First-principles data

At the DFT-PBEsol level, orthorhombic La2Pd4InAl3 (C222) shows a N(E) within ~0.4 eV of EF of 0.681 states/eV per atom.

According to vdW-DF2, a neutral H interstitial defect in tetragonal Ir2RhGa4 (I4/mmm) (calculated in a cell of 28 atoms) has a N(E) within ~0.4 eV of EF of 0.426 states/eV per atom.

According to r2SCAN+SOC, monoclinic Ca3Mg3Pd5AuGa6 (C2/m) (close dopant pair) has a N(E) within ~0.4 eV of EF of 0.381 states/eV per atom.

At the HISS level, a neutral vacant P site (3-fold site) in hexagonal Sc2Ni12P7 (P-6) (calculated in a cell of 42 atoms) shows a N(E) within ~0.4 eV of EF of 0.366 states/eV per atom.

At the DFT-PBEsol level, Pt substituting for Ag (14-fold site) in LaAg8Cu4 (C2/m) (1 in 16) shows a N(E) within ~0.4 eV of EF of 0.343 states/eV per atom.

According to HSEsol, a neutral vacant Pd site (12-fold site) in tetragonal Pd5HgSe (P4/mmm) (calculated in a cell of 28 atoms) has a N(E) within ~0.4 eV of EF of 0.265 states/eV per atom.

At the DFT-PBEsol level, Mg substituting for Pt in Pt2Al3 (P-3m1) (1 in 18) shows a N(E) within ~0.4 eV of EF of 0.186 states/eV per atom.

At the r2SCAN+SOC level, a Sn-on-Zn substitution (6-fold site) in cubic Zr3Zn3N (Fd-3m) (1 of 12 replaced) shows a N(E) within ~0.4 eV of EF of 0.580 states/eV per atom.

According to AM05, an Ir-on-Rh substitution in cubic V6RhPt (Pm-3) (1 of 4 replaced) has a N(E) within ~0.4 eV of EF of 1.121 states/eV per atom.

At the revTPSS level, hexagonal VB2 shows a N(E) within ~0.4 eV of EF of 0.393 states/eV per atom.

According to DFT-PBEsol, AuNi3In (C2/m) has a N(E) within ~0.4 eV of EF of 1.074 states/eV per atom.

According to DFT-PBEsol, Ta5Pd (P4/mmm) has a N(E) within ~0.4 eV of EF of 0.962 states/eV per atom.

At the DFT (LDA) level, orthorhombic PtZn (Pmmn) shows a N(E) within ~0.4 eV of EF of 0.325 states/eV per atom.

According to r2SCAN+rVV10, trigonal VSnS2Se2 (P-3m1) has a N(E) within ~0.4 eV of EF of 0.316 states/eV per atom, a spin polarization around the Fermi energy of 82.27 % and a highest spin magnetic moment among all atomic sites of 1.372 μ_B.

At the r2SCAN+SOC level, a Sn-on-Al substitution (next to 3 Ag and 9 Al) in rhombohedral AgCu3Al3 (R3m) (Sn doping level: 8.33%) shows a N(E) within ~0.4 eV of EF of 0.288 states/eV per atom.

According to DFT (LDA), TaPtCuZn (F-43m) has a N(E) within ~0.4 eV of EF of 0.400 states/eV per atom.

According to DFT-r2SCAN, a neutral vacant Al site (next to 6 Al, 2 Ni and 6 Ru) in orthorhombic NbRu3Ni2Al4 (Amm2) (calculated in a cell of 40 atoms) has a N(E) within ~0.4 eV of EF of 0.415 states/eV per atom.

According to DFT-r2SCAN, a Ca-on-Mg substitution in tetragonal SrMg2AuGa (I4mm) (1 of 10 replaced) has a N(E) within ~0.4 eV of EF of 0.566 states/eV per atom.

At the DFT-r2SCAN level, monoclinic W2SiN (P2) shows a N(E) within ~0.4 eV of EF of 0.367 states/eV per atom, a GH of 93.55 GPa, an E_VRH of 252.0 GPa, a polycrystalline Poisson's ratio ν (Hill average) of 0.347, an aggregate compressional wave velocity VP of 5.492 km s⁻¹ and a polycrystalline shear wave velocity of 2.658 km s⁻¹.

According to DFT-HSE06, a neutral H interstitial defect in rhombohedral Ni (R-3m) (calculated in a cell of 27 atoms) (remark: doubtful: the run may have ended in a false, metastable or unconverged electronic or spin state) has a N(E) within ~0.4 eV of EF of 0.222 states/eV per atom, a spin polarization around the Fermi energy of -22.66 %, a total magnetization of the cell of 23.99 μ_B and a highest spin magnetic moment among all atomic sites of 1.110 μ_B.

According to DFT-PBEsol, a neutral vacant Ba site (next to 8 Ba, 3 Ge and 4 Sn) in monoclinic Ba2SnGe (P21/m) (calculated in a cell of 32 atoms) has a N(E) within ~0.4 eV of EF of 0.448 states/eV per atom.

According to HSE06+D3(BJ), tetragonal CdSnS2 (P4/mmm) has a N(E) within ~0.4 eV of EF of 0.112 states/eV per atom.

According to DFT-HSE06, neutral antisite Sb on the Ni sublattice in orthorhombic NiSbAs (Pmn21) (calculated in a cell of 24 atoms) has a N(E) within ~0.4 eV of EF of 0.285 states/eV per atom.

At the DFT-HSE06 level, a neutral vacant In site (site 3 of 3) in cubic Au4In7Bi (P-43m) (calculated in a cell of 24 atoms) shows a N(E) within ~0.4 eV of EF of 0.313 states/eV per atom.